First-principles data

rhombohedral AlScLu2O6 (R3), Pb dopant on a Sc site (PbSc), 1 out of 4
functional: DFT-r2SCAN
calculated largest spacing between adjacent energy levels near the Fermi level: 2.447 eV
calculated gap between the highest occupied and lowest unoccupied levels: 0.329 eV

Hf2Si, (10-10)-cut slab, thickness: approx. 12 Å
functional: DFT-HSE06
calculated bandgap: 0.00 eV

tetragonal HfGeO4 (I4_1/a), Au dopant on a Ge site (AuGe), 1 out of 4
functional: DFT-r2SCAN
calculated gap between the highest occupied and lowest unoccupied levels: 0.962 eV

monoclinic BiSb3Te3 (C2/m), Se dopant on a Te site (SeTe) (next to 3 Bi and 3 Sb), 1 out of 18
functional: optB88-vdW
remark: doubtful: it includes the strain energy of another functional's geometry
energy of substitution: -0.25 eV

monoclinic AlLaO3 (C2/c), (010) facet, 9.8 Å thick film
functional: PBEsol+D3
γ_surf: 1.41 J/m^2

orthorhombic GeSi3C3Sn (Amm2)
functional: PET-OMat-S (machine-learned potential)
lowest ω_opt(Γ) (< 0 if imaginary): 105.6 1/cm

t-HfO2, (101) facet, 5.8 Å thick film
functional: DFT-PBEsol
γ_surf: 1.18 J/m^2

orthorhombic Mo6Ta5Hf (Immm), neutral O interstitial (O_i), 24-atom simulation cell
functional: DFT-HSE06
average DOS within approximately ±0.4 eV of the Fermi level: 0.607 states/eV per atom